First-principles data

Compound	System	Theory	Remark	Result
low-density amorphous InGaZnO4 (5.24 g/cm³)	Ga atom (neighbours O at 1.84, 1.86 and 1.89 Å; H at 1.53 Å; nearest metal Zn at 2.85 Å; 1.53 Å from the defect) at an O vacancy holding one H (charge -1; as H on metal; the missing O was bonded to 2 In and 1 Ga; nearest metals In at 1.6 Å, In at 2.0 Å, In at 2.9 Å, In at 3.5 Å and Ga at 3.5 Å)	r2SCAN ΔSCF	not checked against measurements; a learned potential made the glass; metals trap two of the electrons, and in HSE06 such forms are almost never as stable as charge +1; without the cell's charged background, about 0.2 eV higher per unit of positive charge	Ga 2p binding energy relative to the average for gallium in the defect-free film 0.30 eV
amorphous In-Ga oxide (In:Ga = 3:1)	Ga atom (neighbours O at 1.81, 1.82, 1.85 and 1.91 Å; nearest metal In at 3.05 Å; 3.91 Å from the defect) at interstitial H (charge +1; as a hydroxyl; nearest metals In at 2.8 Å, Ga at 2.9 Å, In at 2.9 Å, In at 3.1 Å and In at 3.1 Å)	LAK ΔSCF on r2SCAN geometries	not checked against measurements; a learned potential made the glass; includes a lasting rearrangement of the glass; without the cell's charged background, about 0.2 eV higher per unit of positive charge	Ga 2p binding energy relative to the average for gallium in the defect-free film 0.20 eV
pseudomorphic Al0.25Ga0.75N layer on a GaN(0001) substrate	mean line of the regular Ga atoms inside the Al0.25Ga0.75N in a stack	r2SCAN ΔSCF on HSE06 geometries	one small model of the interface; the alloy is an ordered stand-in; includes this model's interface dipole	Ga 2p binding energy shift relative to the average inside the GaN layer 0.10 eV
amorphous In-Ga-Zn oxide (In:Ga:Zn = 1:3:2)	Ga atom (with a share of the trapped electrons; neighbours O at 1.88, 1.90 and 2.03 Å; nearest metal Zn at 2.47 Å; 1.57 Å from the defect) at an O vacancy holding one H (charge -1; as H on metal; the missing O was bonded to 1 Ga and 3 Zn; nearest metals Ga at 1.6 Å, Zn at 1.6 Å, Ga at 2.0 Å, Ga at 3.2 Å and Ga at 3.3 Å)	HSE06 ΔSCF on r2SCAN geometries	not checked against measurements; a learned potential made the glass; it may ionize in a larger cell; metals trap two of the electrons, and in HSE06 such forms are almost never as stable as charge +1; without the cell's charged background, about 0.2 eV higher per unit of positive charge	Ga 2p binding energy relative to the average for gallium in the defect-free film -0.89 eV
amorphous In-Ga-Zn-O (In:Ga:Zn = 1:1:4)	Ga atom (with a share of the trapped electrons; neighbours O at 1.84, 1.96 and 2.08 Å; nearest metal Zn at 2.41 Å; 2.56 Å from the defect) at interstitial H (charge -1; as a hydroxyl; nearest metals Zn at 2.2 Å, Zn at 2.4 Å, Zn at 2.4 Å, Ga at 2.6 Å and In at 2.9 Å)	HSE06 ΔSCF on r2SCAN geometries	not checked against measurements; a learned potential made the glass; it may ionize in a larger cell; metals trap two of the electrons, and in HSE06 such forms are almost never as stable as charge +1; without the cell's charged background, about 0.2 eV higher per unit of positive charge	Ga 2p binding energy relative to the average for gallium in the defect-free film -0.62 eV
amorphous In-Ga-Zn-O (In:Ga:Zn = 1:2:1)	Ga atom (with a share of the trapped electrons; neighbours O at 1.90, 1.96 and 2.08 Å; nearest metal Zn at 2.38 Å; 4.02 Å from the defect) at an O vacancy holding one H (charge -1; as H on metal; the missing O was bonded to 1 In, 2 Ga and 1 Zn; nearest metals Zn at 1.8 Å, In at 2.2 Å, Ga at 2.4 Å, Ga at 3.1 Å and Zn at 3.4 Å)	LAK ΔSCF on r2SCAN geometries	not checked against measurements; a learned potential made the glass; it may ionize in a larger cell; metals trap two of the electrons, and in HSE06 such forms are almost never as stable as charge +1; without the cell's charged background, about 0.2 eV higher per unit of positive charge	Ga 2p binding energy relative to the average for gallium in the defect-free film -0.58 eV
amorphous In-Ga-Zn-O (In:Ga:Zn = 1:1:2)	Ga atom (neighbours O at 1.83, 1.85, 1.86 and 1.97 Å; nearest metal Zn at 3.18 Å), no defects, quench #5	LAK ΔSCF on r2SCAN geometries	not checked against measurements; a learned potential made the glass	Ga 2p binding energy relative to the average for gallium in the defect-free film -0.07 eV
Si3N4/GaN (polar faces)	Ga atom (bonded to 4 N at 1.94 to 1.95 Å; 5.9 Å into the GaN from the interface at the Ga face (0001) of GaN) in a stack	PBEsol ΔSCF on HSE06 geometries	atoms' shifts narrowly missed their lab check; one small model of the interface	Ga 2p binding energy shift relative to the average inside the GaN layer -0.01 eV; ΔEB(Ga 2p, initial state) relative to the GaN interior mean -0.01 eV; final-state contribution to the Ga 2p core-level shift relative to the mean line inside the GaN 0.00 eV